Simulation summary

Compound; Symmetry; System; Theory; Remark; Result
D023-ZrGa3; I4/mmm; r2SCAN structure; GGA-PBEsol; -; "areal ballistic conductance for transport normal to the (001) plane 0.301 ×10¹⁵ S/m²; areal ballistic conductance for transport normal to the (100) plane 0.468 ×10¹⁵ S/m²; areal ballistic conductance for transport normal to the (110) plane 0.472 ×10¹⁵ S/m²; areal ballistic conductance for transport normal to the (101) plane 0.464 ×10¹⁵ S/m²; areal ballistic conductance for transport normal to the (111) plane 0.469 ×10¹⁵ S/m²"
NiAs-type niobium monosulfide; P6₃/mmc, No. 194; r2SCAN-relaxed structure; HSE; the lattice has imaginary phonons at 295 K in one or more functionals; "areal ballistic conductance for transport normal to the (0001) plane 0.856 ×10¹⁵ S/m²; areal ballistic conductance for transport normal to the (101̄0) plane 0.995 ×10¹⁵ S/m²; areal ballistic conductance for transport normal to the (112̄0) plane 0.999 ×10¹⁵ S/m²; areal ballistic conductance for transport normal to the (101̄1) plane 0.977 ×10¹⁵ S/m²"
Heusler AlHfPd₂; -; -; HSE; "not checked against measurements; the lattice has imaginary phonons at 295 K in one or more functionals"; "areal ballistic conductance for transport normal to the (001) plane 0.570 ×10¹⁵ S/m²; areal ballistic conductance for transport normal to the (110) plane 0.645 ×10¹⁵ S/m²; areal ballistic conductance for transport normal to the (111) plane 0.692 ×10¹⁵ S/m²; ballistic conductance per area, mean over all planes 0.644 ×10¹⁵ S/m²"
orthorhombic PdSn; -; r2SCAN cell and atomic positions, with c > a > b; HSE; -; areal ballistic conductance for transport normal to the (111) plane 0.479 ×10¹⁵ S/m²
BaNiSn₃; I4mm, No. 107; r2SCAN-relaxed structure; r²SCAN; -; "areal ballistic conductance for transport normal to the (001) plane 0.293 ×10¹⁵ S/m²; areal ballistic conductance for transport normal to the (100) plane 0.403 ×10¹⁵ S/m²; areal ballistic conductance for transport normal to the (110) plane 0.395 ×10¹⁵ S/m²; areal ballistic conductance for transport normal to the (101) plane 0.399 ×10¹⁵ S/m²; areal ballistic conductance for transport normal to the (111) plane 0.395 ×10¹⁵ S/m²"
BeHfSi; P6₃/mmc, No. 194; r2SCAN-relaxed structure; HSE; -; "areal ballistic conductance for transport normal to the (0001) plane 0.176 ×10¹⁵ S/m²; areal ballistic conductance for transport normal to the (101̄0) plane 0.172 ×10¹⁵ S/m²; areal ballistic conductance for transport normal to the (112̄0) plane 0.169 ×10¹⁵ S/m²; areal ballistic conductance for transport normal to the (101̄1) plane 0.173 ×10¹⁵ S/m²"
GaLi₂Pd; F4̄3m, No. 216; -; GGA-PBEsol; not checked against measurements; "areal ballistic conductance for transport normal to the (001) plane 0.947 ×10¹⁵ S/m²; areal ballistic conductance for transport normal to the (110) plane 0.899 ×10¹⁵ S/m²; areal ballistic conductance for transport normal to the (111) plane 0.913 ×10¹⁵ S/m²; ballistic conductance per area, mean over all planes 0.919 ×10¹⁵ S/m²"
ε-Au₃In; -; structure optimized with r2SCAN, axes chosen so that b > c > a; HSE; -; "areal ballistic conductance for transport normal to the (001) plane 0.729 ×10¹⁵ S/m²; areal ballistic conductance for transport normal to the (100) plane 0.822 ×10¹⁵ S/m²; areal ballistic conductance for transport normal to the (010) plane 0.812 ×10¹⁵ S/m²; areal ballistic conductance for transport normal to the (110) plane 0.842 ×10¹⁵ S/m²; areal ballistic conductance for transport normal to the (101) plane 0.805 ×10¹⁵ S/m²; areal ballistic conductance for transport normal to the (011) plane 0.775 ×10¹⁵ S/m²"
Au₄KSn₆; Fddd, No. 70; r²SCAN geometry, a < b < c setting; LAK; -; areal ballistic conductance for transport normal to the (111) plane 0.319 ×10¹⁵ S/m²
Al₁₁La₃; Immm, No. 71; r²SCAN geometry, a < b < c setting; HSE; -; "areal ballistic conductance for transport normal to the (001) plane 0.288 ×10¹⁵ S/m²; areal ballistic conductance for transport normal to the (100) plane 0.275 ×10¹⁵ S/m²; areal ballistic conductance for transport normal to the (010) plane 0.292 ×10¹⁵ S/m²; areal ballistic conductance for transport normal to the (110) plane 0.281 ×10¹⁵ S/m²; areal ballistic conductance for transport normal to the (101) plane 0.277 ×10¹⁵ S/m²; areal ballistic conductance for transport normal to the (011) plane 0.297 ×10¹⁵ S/m²"
SrNi5P3; Cmcm; r2SCAN structure, axes a < c < b; r²SCAN + spin-orbit coupling; -; areal ballistic conductance for transport normal to the (111) plane 0.413 ×10¹⁵ S/m²
Au₃Ca₅; I4/mcm, No. 140; r2SCAN-relaxed structure; r²SCAN; -; "areal ballistic conductance for transport normal to the (001) plane 0.292 ×10¹⁵ S/m²; areal ballistic conductance for transport normal to the (100) plane 0.315 ×10¹⁵ S/m²; areal ballistic conductance for transport normal to the (110) plane 0.320 ×10¹⁵ S/m²; areal ballistic conductance for transport normal to the (101) plane 0.316 ×10¹⁵ S/m²; areal ballistic conductance for transport normal to the (111) plane 0.322 ×10¹⁵ S/m²"
AuCu3-type In₃Y; Pm3̄m, No. 221; r2SCAN-relaxed structure; r²SCAN; -; "areal ballistic conductance for transport normal to the (001) plane 0.666 ×10¹⁵ S/m²; areal ballistic conductance for transport normal to the (110) plane 0.665 ×10¹⁵ S/m²; areal ballistic conductance for transport normal to the (111) plane 0.653 ×10¹⁵ S/m²"
Au₂Si₂Sr; I4/mmm, No. 139; r2SCAN-relaxed structure; HSE; -; "areal ballistic conductance for transport normal to the (001) plane 0.564 ×10¹⁵ S/m²; areal ballistic conductance for transport normal to the (100) plane 0.490 ×10¹⁵ S/m²; areal ballistic conductance for transport normal to the (110) plane 0.469 ×10¹⁵ S/m²; areal ballistic conductance for transport normal to the (101) plane 0.498 ×10¹⁵ S/m²; areal ballistic conductance for transport normal to the (111) plane 0.478 ×10¹⁵ S/m²"
PRuTi; P6̄2m, No. 189; r2SCAN-relaxed structure; r²SCAN; -; "areal ballistic conductance for transport normal to the (0001) plane 0.749 ×10¹⁵ S/m²; areal ballistic conductance for transport normal to the (101̄0) plane 0.327 ×10¹⁵ S/m²; areal ballistic conductance for transport normal to the (112̄0) plane 0.326 ×10¹⁵ S/m²; areal ballistic conductance for transport normal to the (101̄1) plane 0.659 ×10¹⁵ S/m²"
YRh5; P6/mmm; -; HSE; "not checked against measurements; the lattice has imaginary phonons at 295 K in one or more functionals"; "areal ballistic conductance for transport normal to the (0001) plane 1.19 ×10¹⁵ S/m²; areal ballistic conductance for transport normal to the (101̄0) plane 0.823 ×10¹⁵ S/m²; areal ballistic conductance for transport normal to the (112̄0) plane 0.864 ×10¹⁵ S/m²; areal ballistic conductance for transport normal to the (101̄1) plane 1.14 ×10¹⁵ S/m²; ballistic conductance per area, mean over all planes 1.04 ×10¹⁵ S/m²"
hexagonal Pt₃Zr; -; r2SCAN-relaxed structure; HSE; -; "areal ballistic conductance for transport normal to the (0001) plane 0.157 ×10¹⁵ S/m²; areal ballistic conductance for transport normal to the (101̄0) plane 0.0984 ×10¹⁵ S/m²; areal ballistic conductance for transport normal to the (112̄0) plane 0.0984 ×10¹⁵ S/m²; areal ballistic conductance for transport normal to the (101̄1) plane 0.113 ×10¹⁵ S/m²"
Re3B; Cmcm; -; TASK; "not checked against measurements; the lattice has imaginary phonons at 295 K in one or more functionals"; "areal ballistic conductance for transport normal to the (001) plane 0.828 ×10¹⁵ S/m²; areal ballistic conductance for transport normal to the (100) plane 0.915 ×10¹⁵ S/m²; areal ballistic conductance for transport normal to the (010) plane 0.531 ×10¹⁵ S/m²; areal ballistic conductance for transport normal to the (110) plane 0.894 ×10¹⁵ S/m²; areal ballistic conductance for transport normal to the (101) plane 0.929 ×10¹⁵ S/m²; areal ballistic conductance for transport normal to the (011) plane 0.767 ×10¹⁵ S/m²"
AsPdS; P2₁3, No. 198; r2SCAN-relaxed structure; GGA-PBEsol; -; "areal ballistic conductance for transport normal to the (001) plane 0.356 ×10¹⁵ S/m²; areal ballistic conductance for transport normal to the (110) plane 0.370 ×10¹⁵ S/m²; areal ballistic conductance for transport normal to the (111) plane 0.389 ×10¹⁵ S/m²"
Y3Os8B6; Fmmm; r2SCAN structure, axes a < b < c; LAK; -; "areal ballistic conductance for transport normal to the (001) plane 0.461 ×10¹⁵ S/m²; areal ballistic conductance for transport normal to the (100) plane 0.484 ×10¹⁵ S/m²; areal ballistic conductance for transport normal to the (010) plane 0.417 ×10¹⁵ S/m²; areal ballistic conductance for transport normal to the (110) plane 0.469 ×10¹⁵ S/m²; areal ballistic conductance for transport normal to the (101) plane 0.482 ×10¹⁵ S/m²; areal ballistic conductance for transport normal to the (011) plane 0.445 ×10¹⁵ S/m²"
ordered PtCd₀.₅Zn₀.₅; P4/mmm, No. 123; r2SCAN-relaxed structure; r²SCAN + spin-orbit coupling; -; "areal ballistic conductance for transport normal to the (001) plane 0.700 ×10¹⁵ S/m²; areal ballistic conductance for transport normal to the (100) plane 0.621 ×10¹⁵ S/m²; areal ballistic conductance for transport normal to the (110) plane 0.558 ×10¹⁵ S/m²; areal ballistic conductance for transport normal to the (101) plane 0.608 ×10¹⁵ S/m²; areal ballistic conductance for transport normal to the (111) plane 0.578 ×10¹⁵ S/m²"
A15 SnTa₃; -; r2SCAN-relaxed structure; r²SCAN + spin-orbit coupling; -; "areal ballistic conductance for transport normal to the (001) plane 0.645 ×10¹⁵ S/m²; areal ballistic conductance for transport normal to the (110) plane 0.687 ×10¹⁵ S/m²; areal ballistic conductance for transport normal to the (111) plane 0.695 ×10¹⁵ S/m²"
Ga₂LaNi; Cmmm, No. 65; structure optimized with r2SCAN, axes chosen so that b > c > a; GGA-PBEsol; -; "areal ballistic conductance for transport normal to the (001) plane 0.677 ×10¹⁵ S/m²; areal ballistic conductance for transport normal to the (100) plane 0.630 ×10¹⁵ S/m²; areal ballistic conductance for transport normal to the (010) plane 0.276 ×10¹⁵ S/m²; areal ballistic conductance for transport normal to the (110) plane 0.617 ×10¹⁵ S/m²; areal ballistic conductance for transport normal to the (101) plane 0.682 ×10¹⁵ S/m²; areal ballistic conductance for transport normal to the (011) plane 0.665 ×10¹⁵ S/m²"
C15 Al2Sc; Fd-3m; -; r²SCAN + spin-orbit coupling; not checked against measurements; "areal ballistic conductance for transport normal to the (001) plane 0.527 ×10¹⁵ S/m²; areal ballistic conductance for transport normal to the (110) plane 0.543 ×10¹⁵ S/m²; areal ballistic conductance for transport normal to the (111) plane 0.543 ×10¹⁵ S/m²; ballistic conductance per area, mean over all planes 0.541 ×10¹⁵ S/m²"
La₂SnZn₅; Cmcm, No. 63; structure optimized with r2SCAN, axes chosen so that b > c > a; r²SCAN; -; "areal ballistic conductance for transport normal to the (001) plane 0.258 ×10¹⁵ S/m²; areal ballistic conductance for transport normal to the (100) plane 0.355 ×10¹⁵ S/m²; areal ballistic conductance for transport normal to the (010) plane 0.200 ×10¹⁵ S/m²; areal ballistic conductance for transport normal to the (110) plane 0.348 ×10¹⁵ S/m²; areal ballistic conductance for transport normal to the (101) plane 0.340 ×10¹⁵ S/m²; areal ballistic conductance for transport normal to the (011) plane 0.249 ×10¹⁵ S/m²"
Re3As7; Im-3m; r2SCAN structure; HSE; -; "areal ballistic conductance for transport normal to the (001) plane 0.0648 ×10¹⁵ S/m²; areal ballistic conductance for transport normal to the (110) plane 0.0653 ×10¹⁵ S/m²; areal ballistic conductance for transport normal to the (111) plane 0.0655 ×10¹⁵ S/m²"
rock-salt yttrium monoselenide; -; r2SCAN-relaxed structure; GGA-PBEsol; the lattice has imaginary phonons at 295 K in one or more functionals; "areal ballistic conductance for transport normal to the (001) plane 0.634 ×10¹⁵ S/m²; areal ballistic conductance for transport normal to the (110) plane 0.712 ×10¹⁵ S/m²; areal ballistic conductance for transport normal to the (111) plane 0.738 ×10¹⁵ S/m²"
CrB-type AlZr; -; structure optimized with r2SCAN, axes chosen so that b > c > a; r²SCAN; -; "areal ballistic conductance for transport normal to the (001) plane 0.411 ×10¹⁵ S/m²; areal ballistic conductance for transport normal to the (100) plane 0.815 ×10¹⁵ S/m²; areal ballistic conductance for transport normal to the (010) plane 0.402 ×10¹⁵ S/m²; areal ballistic conductance for transport normal to the (110) plane 0.790 ×10¹⁵ S/m²; areal ballistic conductance for transport normal to the (101) plane 0.713 ×10¹⁵ S/m²; areal ballistic conductance for transport normal to the (011) plane 0.411 ×10¹⁵ S/m²"
AlPt₃; I4/mcm, No. 140; r2SCAN-relaxed structure; LAK; the lattice has imaginary phonons at 295 K in one or more functionals; "areal ballistic conductance for transport normal to the (001) plane 0.509 ×10¹⁵ S/m²; areal ballistic conductance for transport normal to the (100) plane 0.594 ×10¹⁵ S/m²; areal ballistic conductance for transport normal to the (110) plane 0.618 ×10¹⁵ S/m²; areal ballistic conductance for transport normal to the (101) plane 0.589 ×10¹⁵ S/m²; areal ballistic conductance for transport normal to the (111) plane 0.603 ×10¹⁵ S/m²"
LuNiPb; P-62m; r2SCAN structure; HSE; -; "areal ballistic conductance for transport normal to the (0001) plane 0.512 ×10¹⁵ S/m²; areal ballistic conductance for transport normal to the (101̄0) plane 0.172 ×10¹⁵ S/m²; areal ballistic conductance for transport normal to the (112̄0) plane 0.168 ×10¹⁵ S/m²; areal ballistic conductance for transport normal to the (101̄1) plane 0.462 ×10¹⁵ S/m²"
AuCaGa; Pnma, No. 62; r2SCAN cell and atomic positions, with c > a > b; LAK; -; "areal ballistic conductance for transport normal to the (001) plane 0.419 ×10¹⁵ S/m²; areal ballistic conductance for transport normal to the (100) plane 0.294 ×10¹⁵ S/m²; areal ballistic conductance for transport normal to the (010) plane 0.429 ×10¹⁵ S/m²; areal ballistic conductance for transport normal to the (110) plane 0.390 ×10¹⁵ S/m²; areal ballistic conductance for transport normal to the (101) plane 0.383 ×10¹⁵ S/m²; areal ballistic conductance for transport normal to the (011) plane 0.449 ×10¹⁵ S/m²"
L21 AlNi₂Ta; -; r2SCAN-relaxed structure; GGA-PBEsol; the lattice has imaginary phonons at 295 K in one or more functionals; "areal ballistic conductance for transport normal to the (001) plane 0.587 ×10¹⁵ S/m²; areal ballistic conductance for transport normal to the (110) plane 0.622 ×10¹⁵ S/m²; areal ballistic conductance for transport normal to the (111) plane 0.652 ×10¹⁵ S/m²"